First-principles data

W6CoMn2Ni3 (#99) by MGGAC → density of electronic states g(E) within roughly 0.4 eV on either side of the Fermi level 0.781 states/eV per atom, spin polarisation near the Fermi level 2.49 %, largest atomic spin magnetic moment 3.192 Bohr magnetons
Zr2V4Mo2Si3Ge (#5) by r2SCAN → density of electronic states g(E) within roughly 0.4 eV on either side of the Fermi level 0.876 states/eV per atom
Mn2FeAl3 (#123), -2% biaxial strain in the (001) plane by PBEsol → density of electronic states g(E) within roughly 0.4 eV on either side of the Fermi level 0.867 states/eV per atom, largest atomic spin magnetic moment 2.030 Bohr magnetons, magnetocrystalline anisotropy K per atom (K > 0 for an easy axis) 0.069 meV per atom, K_u 0.916 MJ/m³, orbital magnetic moment of the most magnetic element 0.037 Bohr magnetons, mean biaxial stress (tension positive) -3.865 GPa
V4O9 (#62), +0.5% uniaxial strain along [010] by r2SCAN (remark: doubtful: the average over energy may be far from the value at the Fermi level itself, and can even change the other way) → density of electronic states g(E) within roughly 0.4 eV on either side of the Fermi level 0.174 states/eV per atom
Zr3S2Se2Te2 (#156), P3m1 order with 17% unlike pairs by HSE06+D3(BJ) → density of electronic states g(E) within roughly 0.4 eV on either side of the Fermi level 0.163 states/eV per atom
Fe2BC (#187), on the lattice of Ru2BC by EV93 → density of electronic states g(E) within roughly 0.4 eV on either side of the Fermi level 0.730 states/eV per atom, spin polarisation near the Fermi level -6.36 %, largest atomic spin magnetic moment 1.222 Bohr magnetons
NiTi (#157), at 4 GPa by PBEsol → density of electronic states g(E) within roughly 0.4 eV on either side of the Fermi level 1.147 states/eV per atom, largest atomic spin magnetic moment 0.002 Bohr magnetons
TiCr2NbO8 (#21) by v2-sregTM → density of electronic states g(E) within roughly 0.4 eV on either side of the Fermi level 0.202 states/eV per atom, spin polarisation near the Fermi level 99.91 %, largest atomic spin magnetic moment 2.389 Bohr magnetons
Sc2CrPt9 (#123) by AM05+SOC → density of electronic states g(E) within roughly 0.4 eV on either side of the Fermi level 0.830 states/eV per atom, largest atomic spin magnetic moment 2.689 Bohr magnetons, largest magnitude of the atomic orbital moment μ_L 0.150 Bohr magnetons
La2YNi9 (#166) by r2SCAN → density of electronic states g(E) within roughly 0.4 eV on either side of the Fermi level 0.926 states/eV per atom
Pt2NiAl3 (#115) by HSE06 → density of electronic states g(E) within roughly 0.4 eV on either side of the Fermi level 0.347 states/eV per atom
BaLuFe4O7 (I-4) by PBEsol → density of electronic states g(E) within roughly 0.4 eV on either side of the Fermi level 0.536 states/eV per atom, spin polarisation near the Fermi level -87.77 %, largest atomic spin magnetic moment 3.607 Bohr magnetons
Co2Ir3NiAl6 (#6) by OFR2 → density of electronic states g(E) within roughly 0.4 eV on either side of the Fermi level 0.315 states/eV per atom, spin polarisation near the Fermi level 22.84 %, largest atomic spin magnetic moment 0.733 Bohr magnetons
PI5 (P4/nmm), at 8 GPa by BEEF-vdW (remark: doubtful) → density of electronic states g(E) within roughly 0.4 eV on either side of the Fermi level 0.565 states/eV per atom
FeCoRuGe (#160) by r2SCAN → density of electronic states g(E) within roughly 0.4 eV on either side of the Fermi level 0.274 states/eV per atom, spin polarisation near the Fermi level 50.30 %, largest atomic spin magnetic moment 3.161 Bohr magnetons
Pd6MnNiS8 (P2/m) by r2SCAN → density of electronic states g(E) within roughly 0.4 eV on either side of the Fermi level 0.257 states/eV per atom, spin polarisation near the Fermi level 3.57 %, largest atomic spin magnetic moment 3.987 Bohr magnetons
NbSe2 (Pa-3) by HSE06+D3(BJ) → density of electronic states g(E) within roughly 0.4 eV on either side of the Fermi level 0.674 states/eV per atom
CrPt3 (#139), spins parallel by LDA → density of electronic states g(E) within roughly 0.4 eV on either side of the Fermi level 1.132 states/eV per atom, spin polarisation near the Fermi level 38.08 %, largest atomic spin magnetic moment 1.890 Bohr magnetons; vs measured: CrPt3 (Pm-3m): ordered moment = 2.22 μB (for Cr, 300 K, ordered alloy)
TaTi3V6W2 (R3m) by HSE06 → density of electronic states g(E) within roughly 0.4 eV on either side of the Fermi level 1.270 states/eV per atom
Hf2MnPt9 (P4/mmm) by HISS → density of electronic states g(E) within roughly 0.4 eV on either side of the Fermi level 0.288 states/eV per atom, spin polarisation near the Fermi level -19.03 %, largest atomic spin magnetic moment 4.508 Bohr magnetons
Sc4SiPS2 (#67) by BEEF-vdW → density of electronic states g(E) within roughly 0.4 eV on either side of the Fermi level 0.265 states/eV per atom
CaAgZnSi2 (#22), I-4m2 order by PBEsol → density of electronic states g(E) within roughly 0.4 eV on either side of the Fermi level 0.205 states/eV per atom
Fe4PdPtB4 (#83), spins ferromagnetic by PBEsol → density of electronic states g(E) within roughly 0.4 eV on either side of the Fermi level 0.723 states/eV per atom, spin polarisation near the Fermi level -27.93 %, largest atomic spin magnetic moment 1.833 Bohr magnetons
TaNb2WCo8 (#156) by PBEsol → density of electronic states g(E) within roughly 0.4 eV on either side of the Fermi level 1.482 states/eV per atom, G_VRH 115.5 GPa, Young's modulus (Voigt–Reuss–Hill average) 304.3 GPa, single-crystal elastic constant C11 475.0 GPa, single-crystal elastic constant C12 190.3 GPa, single-crystal elastic constant C13 172.3 GPa